DFT results

| formula | symmetry | system | method | remark | result |
|---|---|---|---|---|---|
| Rb2CuAgZn2S4 | C2/m, no. 12 | - | HSE06 hybrid DFT | - | average distance from Ag to its 2 nearest neighbors 2.382 Å; average distance from Cu to its 2 nearest neighbors 2.158 Å |
| RbC | Pnma, no. 62 | neutral V_C center (5-fold site), 32-atom cell, Rb-rich | HSE06 hybrid DFT | - | formation enthalpy 4.08 eV |
| L10 NiFe | P4/mmm, no. 123 | Re_Ni center, 6.25% Re | DFT (PBEsol) | doubtful | D(E) averaged from about 0.4 eV below to about 0.4 eV above E_F 0.895 states/eV per atom; spin polarisation near the Fermi level -17.78 %; total spin moment m_s of the cell 47 μ_B; largest single-site spin moment (m_max) 2.534 μ_B |
| Hf2TaSe3Te3 | P3m1, no. 156 | neutral V_Se center (site 2 of 3), 36-atom cell, from the pure elements | r2SCAN+D3(BJ) | - | formation enthalpy 4.39 eV |
| β-LiFePO4 | - | neutral V_O center (3-fold site), 28-atom cell | r2SCAN meta-GGA | doubtful: a label or description may not fit the structure that was computed | mean outward NN displacement Δr around the defect -0.207 Å |
| wurtzite GaN | P63mc, no. 186 | As_Ga center, 1 in 18 | r2SCAN+rVV10 | - | substitutional energy 4.43 eV |
| Mg3Ir2Ag | P4/mmm, no. 123 | (110) face, 4.5 Å film | DFT (PBEsol) | - | specific surface energy 1.38 J/m2 |
| CoNiSi | Pnma, no. 62 | (001) face, 14.0 Å film | DFT (PBEsol) | - | D(E) averaged from about 0.2 eV below to about 0.2 eV above E_F 0.908 states/eV per atom |
| LiBr | - | (11-20)-cut slab, about 8 Å thick, with I for the outermost Br | PBEsol+D3(BJ) | - | EA 2.24 eV |
| chalcopyrite CdSiP2 | - | Cr_Cd center, 1 in 10 | TM | - | total spin moment m_s of the cell 4.001 μ_B; largest single-site spin moment (m_max) 3.465 μ_B |
| FePt2 | I4/mmm, no. 139 | (001) face, 22.6 Å film | MACE-MPA-0 (machine-learned potential) | - | specific surface energy 1.51 J/m2 |
| MgZn5S5Se | P3m1, no. 156 | neutral V_S center (site 1 of 5), 36-atom cell, from the pure elements | MACE-MPA-0 (machine-learned potential) | - | formation enthalpy 3.68 eV |
| ordered CdSe0.75Te0.25 | Amm2, no. 38 | neutral Se_i center, 32-atom cell | DD-r2SCANH | - | calculated largest spacing between adjacent energy levels near the Fermi level 1.726 eV; calculated electronic gap between occupied and empty levels 1.726 eV |
| AuIn4Sb | R-3m, no. 166 | (11-20) face, 9.2 Å film | r2SCAN meta-GGA | - | mean nearest-neighbour distance 2.881 Å; vertical distance between the film's topmost and bottommost nuclei 7.461 Å; smallest interatomic separation 2.787 Å |
| MgSc5Zn4 | P4/mmm | (101) surface, 9.7 Å film | HSE06 hybrid DFT | doubtful: it includes the strain energy of another functional's geometry | specific surface energy 1.45 J/m2 |
| La9Ru4In5 | I4/mmm, no. 139 | neutral Ru_i center, 36-atom cell, from the pure elements | vdW-DF-C09 | doubtful: it includes the strain energy of another functional's geometry | formation enthalpy 0.80 eV |
| CsPbIBr2 | Cmc21 | - | rSCAN | doubtful: it includes the strain energy of another functional's geometry | enthalpy of mixing ΔH_mix from the Cmcm end members CsPbI3 and CsPbBr3 4.317 meV/atom |
| CoPdGe2Si2 | R3m, no. 160 | (11-20) face, 4.0 Å film | r2SCAN+rVV10 | - | work function Φ 4.62 eV |
| CoPtCuAl5 | P4mm, no. 99 | (110) face, 8.0 Å film | r2SCAN meta-GGA | - | magnetization M 0.10 μB per atom |
| CuGaCr4S8 | F-43m | neutral Cu-on-S antisite (next to 3 Cr and 1 Cu), 28-atom cell, from the pure elements | DFT (PBEsol) | not the ground state | formation enthalpy 3.36 eV |
| SrBeAsH | P3m1, no. 156 | (11-20) face, 5.9 Å film | PBEsol+D3(BJ) | - | valence band maximum below the vacuum level 4.10 eV |
| BaP2O4H4 | Ccce | F substituting for O, 1 in 16 | HSE06+D3(BJ) | - | substitutional energy 1.83 eV |
| K2N2Cl | C2/m | (010) surface, 10.5 Å film | HSE06 hybrid DFT | - | work function Φ 1.43 eV |
| MgMnNi2N | P4/mmm, no. 123 | - | DFT (PBEsol) | - | S-wave velocity of the polycrystalline material 3.688 km/s; Debye temperature from elastic constants 551.9 K |